First-principles data

With DFT-HSE06, we obtain for the orthorhombic Ag2CaGeS4(100) surface (space group I222) (6.8 Å thick layer) a theoretical energy gap of 2.29 eV.

With r2SCAN+rVV10, we obtain for Pb at the In position in rhombohedral Al3As5BIn (space group R3m) (substituted fraction x = 1/4) (remark: doubtful: the moment doesn't fit the electron count, so bands are partly filled on this k-mesh) a total spin magnetic moment of the cell of 0.556 Bohr magnetons and a max. atomic spin moment ms of 0.088 Bohr magnetons.

With DFT-PBEsol, we obtain for orthorhombic ordered AlP0.4Sb0.6 (space group Imm2) a longitudinal sound speed in the polycrystalline material of 5.446 km s⁻¹, a polycrystalline transverse sound velocity of 3.050 km s⁻¹ and a Debye temperature from elastic constants of 344.3 K.

With r2SCAN+SOC, we obtain for monoclinic Hf3Se8Ta (space group P2/m) (remark: doubtful: it includes the strain energy of another functional's geometry) a formation energy from the elements of -1.36 eV atom⁻¹.

With PET-OMat-S (machine-learned potential), we obtain for tetragonal CrRh2 (space group I4/mmm) a cell volume per atom of 13.3 A^3/atom.

Calculations on the (10-10) surface of Ru5Rh (space group R32) (6.7 Å film) with DFT-HSE06 yield an electronic DOS in a window of about ±0.2 eV centered on the Fermi energy of 0.876 states/eV per atom.

With rVV10, we obtain for Lu2PbCl2 (space group R-3m) a cell volume per atom of 27.7 A^3/atom.

With DFT-r2SCAN, we obtain for Bi substituting for Sn (11-fold site) in Sc2Rh3Sn2 (space group R3m) (1 in 8) a unit-cell edge length a of 4.498 Å, a c lattice constant of 21.93 Å, a mean dopant-site bond length (CN = 11) of 3.006 Å and a per-atom volume change ΔV/V0 of 0.556 %.